{"formula": "RbAg₂Au₃(010) slab", "sg": "#65", "xc": "r²SCAN", "E_surf [J m⁻²]": 0.66}
{"formula": "KLaW₂O₈(123) slab", "sg": "#82", "xc": "r²SCAN", "remark": "perhaps lowered by a distortion", "E_surf [J m⁻²]": 0.63}
{"formula": "MgF2", "sg": "Pa-3", "case": "(311) surface", "xc": "r²SCAN", "E_surf [J m⁻²]": 0.86}
{"formula": "Zn₂AsBr(101) slab", "sg": "#122", "xc": "r2SCAN+rVV10", "E_surf [J m⁻²]": 0.43}